Simulation summary

- TaSi2N4 [P63/mmc, no. 194]: r²SCAN magnetic moment per atom 0.00 μ_B/atom
- Zn5Se4F2 [I41/amd]: r2SCAN+rVV10 magnetic moment per atom 0.00 μ_B/atom
- Cr3MnFe4Al8Si8 [Cmm2, no. 35]: r²SCAN (remark: the magnetic order is undecided) magnetic moment per atom 0.04 μ_B/atom
- Pd5Pb3 [Pmma]: r²SCAN magnetic moment per atom 0.00 μ_B/atom
- Ag5Hf2F13 [P1, no. 1]: r2SCAN+rVV10 magnetic moment per atom 0.00 μ_B/atom
- Ca3MgTeSe3 [P4/mmm, no. 123]: r2SCAN+rVV10 magnetic moment per atom 0.00 μ_B/atom
- TaNi2Pd [Pmmn, no. 59]: r²SCAN magnetic moment per atom 0.00 μ_B/atom
- La37Ga36 [Immm, no. 71]: r2SCAN+rVV10 (remark: the magnetic order is undecided) magnetic moment per atom 0.07 μ_B/atom
- KNa11Rh6F36 [P321, no. 150]: HSE06 (remark: the magnetic order is undecided) magnetic moment per atom 0.00 μ_B/atom
- Sr2ZnGaAsO3 [P4/nmm]: r²SCAN magnetic moment per atom 0.00 μ_B/atom
- WBSeS2 [R3m, no. 160]: HSE06+D3 magnetic moment per atom 0.00 μ_B/atom
- Al5Mo7N14 [Cmcm, no. 63]: PBEsol magnetic moment per atom 0.00 μ_B/atom